DFT results

Task: estimate the DFT-HSE06 result for Sc2Ge2TeF13 in P-1.
Answer: computed direct band gap 2.29 eV and bandgap calculated with spin–orbit coupling (SOC) 2.25 eV

Q: What does DFT-r2SCAN give for BaCaY2S5 in P21/m?
A: The computed direct band gap is 1.75 eV.

Q: What does DFT-HSE06 give for RhNbO4 in P21212?
A: The computed direct band gap is 2.69 eV and the bandgap calculated with spin–orbit coupling (SOC) is 2.57 eV.

Q: What does DFT-HSE06 give for KSr3RuO6 in R-3c?
A: The computed direct band gap is 2.85 eV.

Q: What does DFT-HSE06 give for 2H-Ge?
A: The computed direct band gap is 0.39 eV.

Task: estimate the r2SCAN+U result for Ba6Ni3Sc2IrO18 in R-3m.
Answer: computed direct band gap 0.61 eV

Q: What does DFT-HSE06 give for BiZn2Mn2AlTe4 in R3m?
A: The computed direct band gap is 1.40 eV.

Task: estimate the r2SCANh result for CaAlTa2O6 in Pmmm.
Answer: computed direct band gap 0.97 eV, volumetric mass density 7.68 g/cm3 and energy relative to competing phases 101 meV per atom